Calculated properties

r2SCAN+rVV10 predicts that a neutral H vacancy (next to 1 O) in K2H6CoP2O8 (C2/m) (38-atom cell) has a total spin moment m_s of the cell of 7 Bohr magnetons and a maximum atom-resolved spin moment of 2.982 Bohr magnetons.

r2SCAN+D3(BJ) gives Na(Ca) in calcium pyroniobate (Ca2Nb2O7) (C2/m) (1 in every 6 substituted) a total spin moment m_s of the cell of 1 Bohr magnetons and a maximum atom-resolved spin moment of 0.136 Bohr magnetons.